Yb3InC in Pm-3m was studied in DFT-r2SCAN, where its 589 nm reflectivity equals 62.82 %, its n(589 nm) equals 1.090, its extinction coefficient k at 589 nm equals 2.713, its n(193 nm) equals 0.910 and its extinction coefficient k at 193 nm equals 1.343.
Within DFT-r2SCAN, TaVSi6C8 in Pm (+3% uniaxial strain along [100]) is found to have a 589 nm reflectivity of 29.73 %, a n(589 nm) of 3.321, an extinction coefficient k at 589 nm of 0.483, a n(193 nm) of 2.947 and an extinction coefficient k at 193 nm of 1.552.
CuVO3 in Im-3 (+0.8% biaxial strain in the (111) plane) was studied in DFT-r2SCAN, where its 589 nm reflectivity equals 30.53 %, its n(589 nm) equals 1.479, its extinction coefficient k at 589 nm equals 1.540, its n(193 nm) equals 1.622 and its extinction coefficient k at 193 nm equals 1.102.
Hg2Sn2S3Te in P4mm was studied in DFT-r2SCAN, where its 589 nm reflectivity equals 42.94 %, its n(589 nm) equals 3.618, its extinction coefficient k at 589 nm equals 2.010, its n(193 nm) equals 1.219 and its extinction coefficient k at 193 nm equals 1.699.
Mn5V3 in Cmmm (constrained to the Mo5V3 lattice) was studied in DFT-r2SCAN (remark: doubtful), where its 589 nm reflectivity equals 50.16 %, its n(589 nm) equals 3.777, its extinction coefficient k at 589 nm equals 2.737, its n(193 nm) equals 0.889 and its extinction coefficient k at 193 nm equals 1.822.
bismuth iridate in Fd-3m (under biaxial strain of +0.75% in the (111) plane) was studied in DFT-PBEsol, where its 589 nm reflectivity equals 16.96 %, its n(589 nm) equals 2.325, its extinction coefficient k at 589 nm equals 0.378, its n(193 nm) equals 1.722 and its extinction coefficient k at 193 nm equals 1.627.
Bi2SeO6 in Cmce (constrained to the Bi2TeO6 lattice) was studied in DFT-HSE06, where its 589 nm reflectivity equals 20.87 %, its n(589 nm) equals 2.682, its extinction coefficient k at 589 nm equals 0.007, its n(193 nm) equals 2.842 and its extinction coefficient k at 193 nm equals 1.020.
PdAuSn in F-43m was studied in SCAN, where its 589 nm reflectivity equals 64.87 %, its n(589 nm) equals 1.169, its extinction coefficient k at 589 nm equals 2.933, its n(193 nm) equals 1.210 and its extinction coefficient k at 193 nm equals 1.657.
Within DFT-r2SCAN, Hf6CoGa2 in P-62m (P = 8 GPa) is found to have a 589 nm reflectivity of 47.65 %, a n(589 nm) of 3.234, an extinction coefficient k at 589 nm of 2.604, a n(193 nm) of 1.646 and an extinction coefficient k at 193 nm of 2.230.
Within DFT-PBEsol, Ti2Rh8Zn3InGa2 in I4/mmm is found to have a 589 nm reflectivity of 55.35 %, a n(589 nm) of 4.301, an extinction coefficient k at 589 nm of 3.229, a n(193 nm) of 1.551 and an extinction coefficient k at 193 nm of 1.777.
Sc2Zn in I4/mmm (constrained to the Sc2Ag lattice) was studied in DFT (LDA), where its 589 nm reflectivity equals 51.23 %, its n(589 nm) equals 2.450, its extinction coefficient k at 589 nm equals 2.862, its n(193 nm) equals 0.691 and its extinction coefficient k at 193 nm equals 2.189.
NiPt3Si8 in Pm-3m (under biaxial strain of +2.4% in the (110) plane) was studied in LAK, where its 589 nm reflectivity equals 36.49 %, its n(193 nm) equals 2.086 and its extinction coefficient k at 193 nm equals 2.146.
TlAlPAs in I41md was studied in DFT-r2SCAN, where its 589 nm reflectivity equals 57.40 %, its n(589 nm) equals 3.050, its extinction coefficient k at 589 nm equals 3.498, its n(193 nm) equals 1.350 and its extinction coefficient k at 193 nm equals 2.267.
Within DFT-r2SCAN, Al6N2P3Sb in Pm is found to have a 589 nm reflectivity of 24.84 %, a n(589 nm) of 2.947, an extinction coefficient k at 589 nm of 0.325, a n(193 nm) of 2.067 and an extinction coefficient k at 193 nm of 2.329.
Within DFT-r2SCAN, V2Ni5Pd5 in Pmmm (constrained to the Nb2Ni5Pd5 lattice) (remark: doubtful) is found to have a 589 nm reflectivity of 70.29 %, a n(589 nm) of 2.886, an extinction coefficient k at 589 nm of 4.874, a n(193 nm) of 0.885 and an extinction coefficient k at 193 nm of 1.902.
Within DFT-PBEsol, Cu2HgSnS4 in I-42m (P = 4 GPa) is found to have a 589 nm reflectivity of 28.22 %, a n(589 nm) of 2.904, an extinction coefficient k at 589 nm of 0.971, a n(193 nm) of 2.086 and an extinction coefficient k at 193 nm of 1.877.
Nb6CoPt in Pm-3 was studied in DFT-r2SCAN, where its 589 nm reflectivity equals 66.88 %, its n(589 nm) equals 3.392, its extinction coefficient k at 589 nm equals 4.656, its n(193 nm) equals 1.541 and its extinction coefficient k at 193 nm equals 2.760.
HfPdNiAl in F-43m was studied in DFT-r2SCAN, where its 589 nm reflectivity equals 37.99 %, its n(589 nm) equals 2.707, its extinction coefficient k at 589 nm equals 1.929, its n(193 nm) equals 1.972 and its extinction coefficient k at 193 nm equals 2.139.
Within DFT-r2SCAN, Cr4FeAl5 in P4/mmm is found to have a 589 nm reflectivity of 50.21 %, a n(589 nm) of 3.472, an extinction coefficient k at 589 nm of 2.810, a n(193 nm) of 2.389 and an extinction coefficient k at 193 nm of 2.004.
HfZrI4Cl2 in C2 (+2% equibiaxial strain in (001), other strain components zero) was studied in rev-vdW-DF2, where its 589 nm reflectivity equals 14.08 %, its n(589 nm) equals 2.198, its extinction coefficient k at 589 nm equals 0.071, its n(193 nm) equals 2.202 and its extinction coefficient k at 193 nm equals 1.187.
FeCoSe in P-3m1 was studied in r2SCAN+D3(BJ), where its 589 nm reflectivity equals 45.02 %, its n(589 nm) equals 3.693, its extinction coefficient k at 589 nm equals 2.201, its n(193 nm) equals 1.946 and its extinction coefficient k at 193 nm equals 1.783.
Within SCAN, Hf3Sn in Pm-3m is found to have a 589 nm reflectivity of 55.67 %, a n(589 nm) of 2.678, an extinction coefficient k at 589 nm of 3.261, a n(193 nm) of 2.030 and an extinction coefficient k at 193 nm of 2.632.
Within SCAN+rVV10, HfGa12 in Fm-3m is found to have a 589 nm reflectivity of 66.88 %, a n(589 nm) of 3.533, an extinction coefficient k at 589 nm of 4.704, a n(193 nm) of 0.495 and an extinction coefficient k at 193 nm of 2.212.
Rh2CoNiAl4 in P4/mmm was studied in DFT-PBEsol, where its 589 nm reflectivity equals 47.48 %, its n(589 nm) equals 2.658, its extinction coefficient k at 589 nm equals 2.619, its n(193 nm) equals 2.209 and its extinction coefficient k at 193 nm equals 1.958.
hafnium germanate in Cmmm (under biaxial strain of -3.6% in the (100) plane) was studied in HSE06+BSE, where its 589 nm reflectivity equals 12.37 % and its n(589 nm) equals 2.085.
Within DFT-r2SCAN, Ti3Rh2Cu2Al in Pmm2 (under biaxial strain of +1.6% in the (001) plane) is found to have a 589 nm reflectivity of 51.72 %, a n(589 nm) of 3.257, an extinction coefficient k at 589 nm of 2.977, a n(193 nm) of 1.243 and an extinction coefficient k at 193 nm of 2.147.
Within DFT-PBEsol, Ni2In in Cmcm (-1.5% uniaxial strain along [100]) is found to have a 589 nm reflectivity of 53.73 %, a n(589 nm) of 1.900, an extinction coefficient k at 589 nm of 2.831, a n(193 nm) of 1.311 and an extinction coefficient k at 193 nm of 2.275.
TlGeP in P3m1 was studied in DFT-PBEsol, where its 589 nm reflectivity equals 42.71 %, its n(589 nm) equals 3.640, its extinction coefficient k at 589 nm equals 1.971, its n(193 nm) equals 0.921 and its extinction coefficient k at 193 nm equals 2.317.
Within DFT-r2SCAN, LaCd2SiN in Cmcm is found to have a 589 nm reflectivity of 49.81 %, a n(589 nm) of 3.991, an extinction coefficient k at 589 nm of 2.626, a n(193 nm) of 1.095 and an extinction coefficient k at 193 nm of 1.791.
Within DFT-r2SCAN, In3AlP2Sb2 in P3m1 (under biaxial strain of +0.5% in the (10-10) plane) is found to have a 589 nm reflectivity of 35.96 %, a n(589 nm) of 3.938, an extinction coefficient k at 589 nm of 0.460, a n(193 nm) of 1.122 and an extinction coefficient k at 193 nm of 2.345.
GaBSbAs in Pmm2 was studied in TPSS, where its 589 nm reflectivity equals 41.16 %, its n(589 nm) equals 4.387, its extinction coefficient k at 589 nm equals 0.895, its n(193 nm) equals 1.067 and its extinction coefficient k at 193 nm equals 2.663.
Within r2SCAN0, Rb3ReO4 in Imm2 (ε = +2.4% along [001], all other strain components zero) is found to have a 589 nm reflectivity of 7.909 %, a n(589 nm) of 1.783, an extinction coefficient k at 589 nm of 0.000, a n(193 nm) of 2.068 and an extinction coefficient k at 193 nm of 0.292.